First-principles data

1. chalcopyrite ZnSiAs₂ (No. 122): HSE06 hybrid DFT net spin moment 0.00 Bohr magnetons per atom